DFT results

With r²SCAN+U, we obtain for the (110) facet of ZrV2O6 (space group Cm) (remark: perhaps lowered by a distortion) a surface energy σ of 0.84 J m-2.

With r2SCAN meta-GGA, we obtain for the (1-10) facet of FeSi4P4 (space group P1) (without spin polarization) (remark: may be polar) a surface energy σ of 1.35 J m-2.

Calculations on the (0001) facet of boron subphosphide (B6P) (space group R-3m) with r²SCAN+rVV10 (remark: may be polar) yield a surface energy σ of 3.35 J m-2.

With r2SCAN meta-GGA, we obtain for the (100) facet of Na7Sr8Mn8PdH48 (space group P1) a surface energy σ of 0.37 J m-2.

Calculations on the (10-1) facet of MgC20N2F28 (space group P-1) with r²SCAN+rVV10 yield a surface energy σ of 0.13 J m-2.

Calculations on the (010) surface of CaPb7Ti12O32 (space group Cm) with r²SCAN+rVV10 yield a surface energy σ of 1.22 J m-2.

Calculations on the (103) facet of NiIn2O4 (space group Imma) with r2SCAN meta-GGA yield a surface energy σ of 1.44 J m-2.

With DFT (PBEsol), we obtain for the (111) facet of C15 NdIr2 a surface energy σ of 2.07 J m-2.